r²SCAN with HSE06 band edges gives interstitial Lu in scheelite-type LuVO4 (space group I41/a) a ZPL (h⁺ capture at q = +2) of 2.57 eV, a relaxation energy for hole capture in charge state +2 of 0.71 eV, a mean phonon energy of the q → q + 1 hole-capture transition with q = +2 of 75 meV, a lower bound on the Huang–Rhys factor S for hole capture in charge state +2 of 9.5, a classical activation energy for non-radiative capture of a hole by the defect with charge +2 of 1.22 eV and an emission peak energy for radiative hole capture in charge state +2 of 1.86 eV.

r²SCAN with HSE06 band edges gives interstitial O in spinel ZnGa2O4 (space group Fd-3m) a 0–0 transition energy for electron capture starting from charge state +1 of 3.05 eV, a dFC (electron capture, initial charge state +1) of 1.16 eV, a mean phonon energy Eph for capture of an electron by the +1 charge state of 86 meV, a lower bound to the Huang-Rhys S factor for electron capture at a centre in charge state +1 of 13.4, a classical barrier for electron capture by multiphonon emission at a center of charge +1 of 0.77 eV and a luminescence peak if a centre of charge +1 captures an electron radiatively of 1.89 eV.

r²SCAN with HSE06 band edges predicts that substitutional N on the O site in Sr₃Al₃Ge₂SbO₁₄ (space group No. 150) (Wyckoff position 6g (0.16, 0.7, 0.33)) has a 0–0 transition energy for electron capture starting from charge state 0 of 2.88 eV, a dFC (electron capture, initial charge state 0) of 1.36 eV, a mean phonon energy Eph for capture of an electron by the 0 charge state of 60 meV, a lower bound to the Huang-Rhys S factor for electron capture at a centre in charge state 0 of 22.7, a classical barrier for electron capture by multiphonon emission at a center of charge 0 of 0.43 eV and a luminescence peak if a centre of charge 0 captures an electron radiatively of 1.53 eV.

r²SCAN+rVV10 with HSE06 band edges gives substitutional vanadium on the Mg site in magnesium mercury selenide Mg₃HgSe₄ (space group No. 31) (4b site (0.25, 0.33, 0.5)) a ZPL (h⁺ capture at q = 0) of 1.85 eV, a relaxation energy for hole capture in charge state 0 of 0.48 eV, a mean phonon energy of the q → q + 1 hole-capture transition with q = 0 of 23 meV, a lower bound on the Huang–Rhys factor S for hole capture in charge state 0 of 21.4, a classical activation energy for non-radiative capture of a hole by the defect with charge 0 of 0.96 eV and an emission peak energy for radiative hole capture in charge state 0 of 1.36 eV.

r²SCAN with HSE06 band edges gives S on As's site in MgAs2 (space group I4122) a ZPL (h⁺ capture at q = 0) of 1.17 eV, a relaxation energy for hole capture in charge state 0 of 0.63 eV, a mean phonon energy of the q → q + 1 hole-capture transition with q = 0 of 13 meV, a lower bound on the Huang–Rhys factor S for hole capture in charge state 0 of 47.6, a classical activation energy for non-radiative capture of a hole by the defect with charge 0 of 0.12 eV and an emission peak energy for radiative hole capture in charge state 0 of 0.54 eV.

r²SCAN with HSE06 band edges gives Gd on Zn's site in ZnBe2Se3 (space group Cc) a ZPL (h⁺ capture at q = 0) of 2.80 eV, a relaxation energy for hole capture in charge state 0 of 0.18 eV, a mean phonon energy of the q → q + 1 hole-capture transition with q = 0 of 45 meV, a lower bound on the Huang–Rhys factor S for hole capture in charge state 0 of 4.1, a classical activation energy for non-radiative capture of a hole by the defect with charge 0 of 9.36 eV and an emission peak energy for radiative hole capture in charge state 0 of 2.62 eV.

r²SCAN with HSE06 band edges predicts that O vacancy in ScAlTeO6 (space group P-31c) (remark: further charges may be stable) has a 0–0 transition energy for electron capture starting from charge state +1 of 3.06 eV, a dFC (electron capture, initial charge state +1) of 1.28 eV, a mean phonon energy Eph for capture of an electron by the +1 charge state of 66 meV, a lower bound to the Huang-Rhys S factor for electron capture at a centre in charge state +1 of 19.2, a classical barrier for electron capture by multiphonon emission at a center of charge +1 of 0.62 eV and a luminescence peak if a centre of charge +1 captures an electron radiatively of 1.79 eV.

r²SCAN with HSE06 band edges predicts that a Ca-on-Ti antisite in calcium titanium nitride Ca₄TiN₄ (space group No. 2) (remark: further charges may be stable) has a 0–0 transition energy for electron capture starting from charge state -1 of 1.45 eV, a dFC (electron capture, initial charge state -1) of 0.41 eV, a mean phonon energy Eph for capture of an electron by the -1 charge state of 49 meV, a lower bound to the Huang-Rhys S factor for electron capture at a centre in charge state -1 of 8.3, a classical barrier for electron capture by multiphonon emission at a center of charge -1 of 0.67 eV and a luminescence peak if a centre of charge -1 captures an electron radiatively of 1.04 eV.

DD-RSH-CAM gives substitutional Ti on the Li site in trigonal LN (remark: further charges may be stable) a ZPL (h⁺ capture at q = +2) of 3.95 eV, a relaxation energy for hole capture in charge state +2 of 1.23 eV, a mean phonon energy of the q → q + 1 hole-capture transition with q = +2 of 80 meV, a lower bound on the Huang–Rhys factor S for hole capture in charge state +2 of 15.3, a classical activation energy for non-radiative capture of a hole by the defect with charge +2 of 1.51 eV and an emission peak energy for radiative hole capture in charge state +2 of 2.73 eV.

DFT-HSE06 gives substitutional W on the Nb site in cation-ordered rock salt lithium orthoniobate a ZPL (h⁺ capture at q = 0) of 4.33 eV, a relaxation energy for hole capture in charge state 0 of 1.22 eV, a mean phonon energy of the q → q + 1 hole-capture transition with q = 0 of 83 meV, a lower bound on the Huang–Rhys factor S for hole capture in charge state 0 of 14.6, a classical activation energy for non-radiative capture of a hole by the defect with charge 0 of 1.98 eV and an emission peak energy for radiative hole capture in charge state 0 of 3.11 eV.

r²SCAN with HSE06 band edges predicts that substitutional F on the O site in BaPd(PO₄)₂ (space group No. 12) (atomic position 4i: 0.32, 0, 0.88) (remark: further charges may be stable) has a ZPL (h⁺ capture at q = 0) of 1.55 eV, a relaxation energy for hole capture in charge state 0 of 0.64 eV, a mean phonon energy of the q → q + 1 hole-capture transition with q = 0 of 71 meV, a lower bound on the Huang–Rhys factor S for hole capture in charge state 0 of 9.0, a classical activation energy for non-radiative capture of a hole by the defect with charge 0 of 0.33 eV and an emission peak energy for radiative hole capture in charge state 0 of 0.91 eV.

DD-RSH-CAM predicts that a H interstitial defect in wolframite indium niobate (remark: further charges may be stable) has a ZPL (h⁺ capture at q = 0) of 4.84 eV, a relaxation energy for hole capture in charge state 0 of 1.06 eV, a mean phonon energy of the q → q + 1 hole-capture transition with q = 0 of 86 meV, a lower bound on the Huang–Rhys factor S for hole capture in charge state 0 of 12.3, a classical activation energy for non-radiative capture of a hole by the defect with charge 0 of 3.38 eV and an emission peak energy for radiative hole capture in charge state 0 of 3.78 eV.